Relaxed structures from a DFT study of Si on Ga's site at the Sb core of the 90° Shockley partial in GaSb (F-43m)

They can include metastable forms and reference structures, such as a clean host or a free molecule. Learned potentials proposed many of the starting structures, and made any amorphous part.

The defect in the dipole's cell (Ga287Sb288Si, charge -3), relaxed in r2SCAN:
576
Lattice="21.2393 -21.3152 0.0118 23.7565 21.3152 -0.032 0 0 17.3492" pbc="T T T"
Sb 22.111 -18.21 0.035
Ga 24.582 -17.31 0.029
Sb 16.955 -14.659 0.021
Sb 24.478 -14.652 0.02
Ga 19.462 -13.762 0.025
Ga 26.942 -13.718 0.013
Sb 11.874 -11.121 0.022
Sb 19.437 -11.096 0.019
Sb 26.906 -11.078 0.009
Ga 21.946 -10.207 0.015
Sb 29.406 -7.571 0.008
Sb 21.991 -7.548 0.013
Ga 16.977 -6.65 0.01
Ga 31.879 -6.687 0.013
Ga 9.302 -6.626 0.024
Ga 24.501 -6.647 0.008
Sb 31.929 -4.069 0.004
Sb 39.197 -4.054 -0.008
Sb 9.211 -3.959 0.03
Sb 17.099 -3.987 0.007
Sb 24.607 -3.992 0.017
Ga 34.417 -3.274 0.04
Ga 4.151 -3.105 0.031
Ga 19.651 -3.111 0.014
Ga 27.114 -3.082 0.011
Sb 20.009 -0.464 0.017
Sb 41.335 -0.466 0.038
Sb 27.454 -0.444 -0.005
Ga 22.53 0.451 0.016
Sb 38.311 3.029 0.01
Sb 8.261 3.113 -0.004
Sb 22.851 3.101 0.009
Sb 15.51 3.238 0.008
Ga 25.384 3.996 0.008
Ga 40.805 3.987 0.007
Ga 17.991 4.053 0.007
Sb 18.065 6.684 0.001
Sb 25.5 6.658 0.004
Ga 28.027 7.537 0.006
Ga 35.616 7.487 -0.01
Ga 20.549 7.568 0.001
Sb 20.572 10.215 0.001
Sb 28.061 10.204 0.001
Ga 23.062 11.109 -0.004
Ga 30.58 11.09 0.001
Sb 23.023 13.762 -0.003
Sb 30.553 13.762 -0.003
Ga 18.035 14.62 -0.019
Ga 25.516 14.654 -0.003
Sb 25.414 17.31 -0.003
Ga 20.404 18.195 0.002
Sb 3.802 -0.447 0.125
Ga 8.599 0.432 0.091
Ga 38.786 0.373 0.086
Ga 1.27 0.451 0.075
Sb 34.85 -0.697 0.24
Ga 14.936 0.679 0.354
Ga 12.651 0.668 1.354
Sb 13.224 -3.864 2.013
Sb 11.869 3.161 2.033
Ga 13.17 -6.556 2.103
Ga 7.021 4.058 2.135
Ga 14.277 4.163 2.136
Ga 9.406 7.6 2.105
Sb 18.368 -18.207 2.2
Ga 20.853 -17.302 2.201
Sb 20.74 -14.646 2.191
Sb 28.181 -14.617 2.164
Ga 15.636 -13.817 2.19
Ga 23.231 -13.756 2.186
Sb 15.643 -11.122 2.179
Sb 23.196 -11.099 2.182
Sb 30.617 -11.089 2.151
Ga 33.109 -10.255 2.165
Ga 10.62 -10.177 2.192
Ga 18.165 -10.216 2.19
Ga 25.683 -10.191 2.183
Sb 33.102 -7.635 2.161
Sb 10.633 -7.475 2.185
Sb 18.211 -7.54 2.195
Sb 25.718 -7.541 2.181
Ga 35.604 -6.862 2.173
Ga 20.741 -6.659 2.186
Ga 28.208 -6.639 2.177
Sb 35.584 -4.269 2.176
Sb 5.457 -3.97 2.208
Sb 20.861 -3.997 2.198
Sb 28.316 -3.992 2.175
Ga 37.978 -3.214 2.18
Ga 23.39 -3.092 2.188
Ga 30.821 -3.11 2.185
Ga 7.963 -3.022 2.244
Ga 15.851 -3.046 2.154
Sb 37.464 -0.618 2.194
Sb 31.011 -0.457 2.175
Sb 23.713 -0.443 2.203
Ga 18.894 0.44 2.212
Ga 33.493 0.414 2.167
Ga 26.27 0.453 2.186
Ga 42.541 0.457 2.182
Sb 34.252 2.991 2.169
Sb 4.588 3.101 2.187
Sb 19.144 3.095 2.177
Sb 26.629 3.101 2.173
Ga 36.915 3.814 2.17
Ga 29.212 3.944 2.167
Ga 21.642 3.999 2.181
Sb 36.87 6.537 2.163
Sb 29.292 6.625 2.165
Sb 21.759 6.658 2.172
Sb 14.342 6.776 2.162
Ga 31.84 7.485 2.165
Ga 16.844 7.565 2.166
Ga 24.263 7.557 2.171
Sb 16.851 10.194 2.163
Sb 24.303 10.217 2.169
Sb 31.865 10.186 2.162
Ga 19.326 11.102 2.165
Ga 26.81 11.111 2.169
Sb 19.275 13.746 2.16
Sb 26.785 13.775 2.17
Ga 21.755 14.64 2.162
Ga 29.294 14.679 2.171
Sb 21.656 17.288 2.164
Ga 24.123 18.192 2.163
Sb 23.803 20.852 2.183
Sb 16.401 -0.429 2.253
Ga 5.094 0.458 2.279
Sb 7.684 -0.355 2.433
Sb 12.664 -0.379 3.883
Sb 34.845 -0.699 4.099
Ga 12.075 -2.977 4.236
Ga 10.664 4.115 4.232
Ga 26.952 -13.749 4.346
Sb 26.914 -11.099 4.344
Ga 14.386 -10.171 4.337
Ga 29.394 -10.205 4.324
Sb 21.988 -7.556 4.35
Sb 29.413 -7.567 4.334
Sb 14.409 -7.474 4.312
Ga 31.9 -6.704 4.333
Ga 24.489 -6.644 4.347
Sb 24.617 -3.993 4.347
Ga 34.416 -3.281 4.316
Ga 27.124 -3.084 4.348
Sb 41.348 -0.463 4.335
Ga 38.798 0.366 4.292
Sb 38.31 3.024 4.332
Sb 15.424 3.113 4.284
Sb 22.86 3.101 4.346
Sb 8.2 3.231 4.337
Ga 17.918 3.978 4.336
Ga 25.394 4.002 4.34
Ga 40.803 3.98 4.327
Sb 18.033 6.631 4.331
Sb 10.651 6.744 4.255
Sb 25.512 6.667 4.335
Ga 20.52 7.539 4.338
Ga 35.619 7.488 4.334
Ga 13.122 7.615 4.335
Ga 28.043 7.551 4.329
Sb 13.116 10.236 4.334
Sb 20.552 10.194 4.333
Sb 28.087 10.227 4.33
Ga 15.622 11.043 4.34
Ga 23.043 11.094 4.336
Ga 30.612 11.134 4.324
Sb 15.601 13.661 4.344
Sb 23.001 13.749 4.335
Sb 30.62 13.826 4.328
Ga 18.049 14.623 4.341
Ga 25.494 14.642 4.335
Sb 25.387 17.297 4.336
Ga 20.411 18.197 4.33
Sb 22.115 -18.205 4.371
Ga 24.59 -17.303 4.367
Sb 16.958 -14.669 4.355
Sb 24.476 -14.649 4.355
Ga 19.463 -13.77 4.357
Sb 11.877 -11.121 4.355
Sb 19.439 -11.106 4.353
Ga 21.945 -10.215 4.35
Ga 16.955 -6.613 4.363
Ga 9.387 -6.507 4.363
Sb 31.928 -4.077 4.359
Sb 39.204 -4.053 4.363
Sb 17.039 -3.939 4.375
Sb 9.413 -3.794 4.37
Ga 4.114 -3.117 4.365
Ga 19.613 -3.091 4.362
Sb 3.758 -0.457 4.376
Sb 19.961 -0.443 4.442
Sb 27.461 -0.445 4.365
Ga 15.146 0.437 4.402
Ga 1.243 0.453 4.37
Ga 22.503 0.451 4.387
Sb 30.429 3.041 4.363
Ga 33.038 3.87 4.372
Sb 33.084 6.574 4.357
Ga 30.025 0.378 4.487
Ga 8.796 0.666 4.705
Ga 11.074 0.657 5.708
Sb 11.815 3.149 6.38
Ga 9.42 7.587 6.442
Sb 18.345 -18.216 6.539
Ga 20.837 -17.315 6.538
Sb 20.731 -14.654 6.531
Sb 28.182 -14.606 6.528
Ga 15.675 -13.774 6.519
Ga 23.225 -13.763 6.526
Sb 15.662 -11.094 6.503
Sb 23.19 -11.104 6.521
Sb 30.629 -11.091 6.483
Ga 10.62 -10.182 6.524
Ga 18.181 -10.209 6.519
Ga 25.678 -10.195 6.507
Ga 33.111 -10.219 6.507
Sb 33.109 -7.597 6.518
Sb 10.632 -7.481 6.529
Sb 18.227 -7.543 6.515
Sb 25.715 -7.544 6.513
Ga 35.6 -6.772 6.51
Ga 20.753 -6.661 6.52
Ga 13.166 -6.561 6.501
Ga 28.206 -6.642 6.495
Sb 35.58 -4.157 6.508
Sb 5.431 -4.007 6.52
Sb 20.875 -4.004 6.514
Sb 28.314 -4.001 6.51
Sb 13.212 -3.866 6.492
Ga 7.924 -3.052 6.518
Ga 23.402 -3.099 6.515
Ga 37.97 -3.106 6.513
Ga 30.782 -3.033 6.502
Sb 23.734 -0.451 6.529
Sb 31.476 -0.5 6.51
Sb 37.689 -0.46 6.524
Ga 35.026 0.347 6.506
Ga 42.517 0.444 6.528
Ga 26.248 0.461 6.515
Sb 34.458 2.99 6.507
Sb 4.587 3.116 6.526
Sb 19.117 3.087 6.513
Sb 26.618 3.109 6.513
Ga 36.992 3.917 6.506
Ga 14.296 4.022 6.472
Ga 21.631 3.985 6.509
Ga 29.183 3.984 6.511
Ga 7.032 4.072 6.532
Sb 21.753 6.648 6.505
Sb 36.926 6.606 6.5
Sb 14.32 6.675 6.491
Sb 29.278 6.655 6.507
Ga 16.818 7.517 6.498
Ga 24.261 7.543 6.504
Ga 31.818 7.528 6.502
Sb 16.847 10.151 6.499
Sb 24.298 10.204 6.501
Sb 31.856 10.214 6.5
Ga 19.321 11.078 6.504
Ga 26.807 11.091 6.5
Sb 19.28 13.724 6.507
Sb 26.773 13.754 6.497
Ga 21.754 14.645 6.507
Ga 29.28 14.648 6.492
Sb 21.657 17.299 6.505
Ga 24.128 18.204 6.509
Sb 23.828 20.868 6.531
Ga 15.803 -3.006 6.567
Sb 7.342 -0.434 6.624
Ga 18.662 0.447 6.602
Ga 4.864 0.453 6.576
Sb 16.058 -0.344 6.752
Sb 11.07 -0.41 8.215
Ga 30.023 0.36 8.541
Ga 29.394 -10.207 8.647
Sb 14.44 -7.527 8.648
Ga 11.708 -3.006 8.562
Ga 33.036 3.865 8.642
Ga 10.678 4.095 8.567
Sb 33.082 6.572 8.649
Sb 10.641 6.724 8.61
Sb 22.112 -18.21 8.709
Ga 24.583 -17.309 8.703
Sb 16.955 -14.66 8.696
Sb 24.479 -14.652 8.694
Ga 19.462 -13.762 8.701
Ga 26.942 -13.717 8.684
Sb 11.874 -11.121 8.696
Sb 19.437 -11.096 8.695
Sb 26.907 -11.077 8.679
Ga 14.394 -10.209 8.675
Ga 21.946 -10.207 8.691
Sb 29.408 -7.57 8.659
Sb 21.992 -7.548 8.697
Ga 16.977 -6.65 8.685
Ga 31.88 -6.685 8.677
Ga 9.302 -6.626 8.697
Ga 24.502 -6.646 8.691
Sb 31.932 -4.067 8.652
Sb 39.199 -4.056 8.664
Sb 9.211 -3.959 8.704
Sb 17.099 -3.987 8.68
Sb 24.609 -3.992 8.692
Ga 34.42 -3.275 8.696
Ga 4.152 -3.106 8.706
Ga 19.651 -3.111 8.688
Ga 27.116 -3.082 8.668
Sb 20.009 -0.464 8.69
Sb 41.337 -0.467 8.713
Sb 27.452 -0.443 8.671
Ga 1.272 0.451 8.75
Ga 22.53 0.451 8.688
Sb 30.429 3.03 8.658
Sb 38.311 3.027 8.685
Sb 8.261 3.113 8.67
Sb 22.851 3.101 8.683
Sb 15.51 3.238 8.68
Ga 25.383 3.996 8.682
Ga 40.805 3.987 8.682
Ga 17.991 4.053 8.68
Sb 18.064 6.684 8.673
Sb 25.5 6.658 8.678
Ga 28.027 7.536 8.681
Ga 35.615 7.487 8.665
Ga 13.118 7.591 8.656
Ga 20.549 7.568 8.674
Sb 13.111 10.227 8.661
Sb 20.572 10.214 8.673
Sb 28.061 10.204 8.675
Ga 15.62 11.03 8.661
Ga 23.062 11.108 8.67
Ga 30.58 11.089 8.675
Sb 15.583 13.651 8.66
Sb 23.023 13.761 8.669
Sb 30.553 13.762 8.67
Ga 18.036 14.619 8.67
Ga 25.516 14.653 8.67
Sb 25.415 17.309 8.672
Ga 20.406 18.194 8.677
Sb 3.803 -0.447 8.8
Ga 8.599 0.431 8.766
Ga 38.789 0.37 8.757
Sb 34.85 -0.698 8.912
Ga 14.936 0.679 9.027
Ga 12.652 0.667 10.028
Sb 13.223 -3.865 10.687
Sb 11.87 3.16 10.706
Sb 28.18 -14.617 10.837
Sb 30.614 -11.097 10.813
Ga 13.169 -6.556 10.777
Ga 28.228 -6.626 10.821
Sb 35.591 -4.263 10.837
Sb 28.308 -3.985 10.846
Ga 30.817 -3.136 10.83
Ga 15.85 -3.047 10.828
Ga 33.491 0.408 10.842
Sb 34.251 2.987 10.846
Sb 19.145 3.095 10.85
Sb 26.627 3.101 10.849
Ga 36.915 3.812 10.844
Ga 29.209 3.947 10.847
Ga 7.021 4.057 10.81
Ga 14.28 4.154 10.812
Sb 36.869 6.536 10.837
Sb 29.29 6.628 10.843
Sb 21.76 6.657 10.845
Sb 14.348 6.765 10.839
Ga 31.839 7.485 10.841
Ga 9.407 7.589 10.777
Ga 16.848 7.56 10.842
Ga 24.264 7.556 10.845
Sb 16.859 10.189 10.837
Sb 24.304 10.217 10.842
Sb 31.864 10.186 10.837
Ga 19.332 11.099 10.841
Ga 26.81 11.112 10.843
Sb 19.288 13.743 10.838
Sb 26.786 13.776 10.843
Ga 21.766 14.64 10.838
Ga 29.295 14.679 10.845
Sb 21.658 17.288 10.838
Ga 24.125 18.193 10.839
Sb 18.371 -18.206 10.874
Ga 20.855 -17.301 10.876
Sb 20.743 -14.645 10.866
Ga 15.636 -13.818 10.865
Ga 23.234 -13.754 10.86
Sb 15.642 -11.122 10.854
Sb 23.2 -11.096 10.857
Ga 33.102 -10.273 10.86
Ga 10.619 -10.178 10.867
Ga 18.164 -10.216 10.865
Ga 25.689 -10.191 10.853
Sb 33.089 -7.626 10.866
Sb 10.632 -7.475 10.86
Sb 18.208 -7.54 10.871
Sb 25.736 -7.541 10.865
Ga 35.617 -6.851 10.868
Ga 20.737 -6.659 10.863
Sb 5.458 -3.97 10.883
Sb 20.86 -3.996 10.872
Ga 37.988 -3.211 10.851
Ga 23.389 -3.09 10.86
Ga 7.964 -3.022 10.918
Sb 37.46 -0.618 10.861
Sb 31.012 -0.476 10.858
Sb 16.401 -0.43 10.926
Sb 23.71 -0.441 10.878
Ga 18.894 0.44 10.885
Ga 26.265 0.454 10.859
Ga 42.543 0.458 10.856
Sb 4.588 3.101 10.861
Ga 21.642 3.999 10.854
Sb 23.805 20.854 10.859
Ga 5.095 0.458 10.954
Sb 7.685 -0.356 11.108
Sb 12.664 -0.38 12.558
Sb 34.817 -0.719 12.783
Ga 12.075 -2.977 12.91
Ga 10.665 4.11 12.906
Sb 10.651 6.74 12.929
Sb 22.12 -18.2 13.046
Ga 24.595 -17.296 13.042
Sb 16.959 -14.669 13.029
Sb 24.484 -14.64 13.03
Ga 19.464 -13.769 13.031
Ga 26.964 -13.739 13.021
Sb 11.875 -11.123 13.03
Sb 19.44 -11.105 13.027
Sb 26.925 -11.081 13.018
Ga 14.384 -10.172 13.012
Ga 21.947 -10.213 13.024
Ga 29.423 -10.222 12.998
Sb 21.992 -7.555 13.024
Sb 29.442 -7.557 13.008
Sb 14.406 -7.474 12.986
Si 31.904 -6.713 13.008
Ga 16.951 -6.613 13.038
Ga 24.493 -6.642 13.021
Ga 9.387 -6.508 13.038
Sb 31.926 -4.11 13.035
Sb 39.206 -4.052 13.037
Sb 24.613 -3.99 13.021
Sb 17.037 -3.939 13.05
Sb 9.413 -3.795 13.045
Ga 34.436 -3.308 12.99
Ga 4.116 -3.117 13.04
Ga 19.611 -3.09 13.037
Ga 27.118 -3.081 13.022
Sb 41.346 -0.462 13.007
Sb 27.455 -0.443 13.04
Ga 38.795 0.369 12.959
Ga 1.245 0.457 13.046
Sb 30.428 3.034 13.039
Sb 38.313 3.026 13.004
Sb 15.428 3.105 12.958
Sb 22.859 3.102 13.021
Sb 8.2 3.23 13.012
Ga 33.037 3.866 13.048
Ga 17.92 3.975 13.011
Ga 25.392 4.002 13.016
Ga 40.807 3.981 13.001
Sb 18.038 6.627 13.006
Sb 33.083 6.571 13.032
Sb 25.512 6.668 13.01
Ga 20.524 7.536 13.012
Ga 35.618 7.486 13.009
Ga 13.127 7.598 13.01
Ga 28.041 7.554 13.004
Sb 13.13 10.22 13.009
Sb 20.558 10.191 13.008
Sb 28.086 10.23 13.005
Ga 15.635 11.034 13.015
Ga 23.048 11.093 13.011
Ga 30.611 11.135 12.999
Sb 15.619 13.654 13.019
Sb 23.009 13.749 13.01
Sb 30.62 13.826 13.003
Ga 18.067 14.626 13.016
Ga 25.499 14.642 13.009
Sb 25.389 17.298 13.011
Ga 20.414 18.199 13.004
Sb 3.76 -0.456 13.051
Sb 19.959 -0.442 13.116
Ga 15.148 0.431 13.077
Ga 22.5 0.453 13.062
Ga 30.02 0.37 13.162
Ga 8.796 0.664 13.38
Ga 11.075 0.656 14.383
Sb 11.815 3.147 15.056
Ga 14.299 4.012 15.146
Ga 9.422 7.576 15.119
Sb 18.346 -18.214 15.214
Ga 20.838 -17.314 15.213
Sb 20.733 -14.653 15.205
Sb 28.181 -14.606 15.204
Ga 15.675 -13.775 15.193
Ga 23.227 -13.761 15.201
Sb 15.661 -11.095 15.177
Sb 23.193 -11.102 15.195
Sb 30.625 -11.1 15.171
Ga 10.62 -10.182 15.199
Ga 18.181 -10.208 15.193
Ga 25.683 -10.195 15.186
Ga 33.104 -10.237 15.161
Sb 33.096 -7.589 15.161
Sb 10.631 -7.482 15.204
Sb 18.225 -7.543 15.188
Sb 25.73 -7.544 15.178
Ga 35.614 -6.758 15.164
Ga 20.75 -6.66 15.191
Ga 13.164 -6.561 15.176
Ga 28.224 -6.632 15.2
Sb 35.581 -4.149 15.196
Sb 5.432 -4.006 15.195
Sb 20.873 -4.003 15.188
Sb 28.3 -3.997 15.189
Sb 13.211 -3.866 15.167
Ga 7.924 -3.052 15.192
Ga 23.4 -3.096 15.192
Ga 30.771 -3.06 15.208
Ga 37.976 -3.103 15.188
Ga 15.803 -3.007 15.243
Sb 31.48 -0.526 15.169
Sb 37.696 -0.456 15.195
Sb 23.731 -0.449 15.204
Ga 35.045 0.342 15.183
Ga 42.514 0.445 15.202
Ga 26.245 0.462 15.193
Sb 34.461 2.984 15.179
Sb 4.588 3.117 15.201
Sb 19.118 3.086 15.189
Sb 26.616 3.11 15.187
Ga 36.992 3.916 15.18
Ga 21.631 3.985 15.185
Ga 29.181 3.986 15.183
Ga 7.032 4.072 15.206
Sb 21.754 6.647 15.182
Sb 36.926 6.606 15.174
Sb 14.326 6.663 15.164
Sb 29.277 6.656 15.18
Ga 16.822 7.512 15.172
Ga 24.262 7.543 15.18
Ga 31.817 7.529 15.175
Sb 16.855 10.146 15.175
Sb 24.3 10.204 15.177
Sb 31.855 10.214 15.174
Ga 19.327 11.076 15.178
Ga 26.807 11.093 15.175
Sb 19.292 13.722 15.18
Sb 26.775 13.755 15.174
Ga 21.763 14.647 15.18
Ga 29.281 14.649 15.167
Sb 21.657 17.3 15.18
Ga 24.128 18.206 15.183
Sb 23.826 20.87 15.204
Sb 7.342 -0.434 15.299
Ga 18.661 0.446 15.278
Ga 4.865 0.454 15.251
Sb 16.058 -0.345 15.428
Sb 11.071 -0.41 16.891
Ga 11.708 -3.006 17.237
Ga 30.028 0.357 17.204
Ga 10.678 4.095 17.243
Ga 14.395 -10.209 17.349
Ga 29.393 -10.208 17.338
Sb 14.44 -7.526 17.322
Sb 30.431 3.029 17.322
Ga 33.038 3.865 17.313
Sb 33.083 6.572 17.321
Sb 10.641 6.724 17.289
Ga 13.118 7.591 17.316
Sb 13.111 10.227 17.322
Ga 15.62 11.031 17.329
Sb 15.582 13.652 17.321
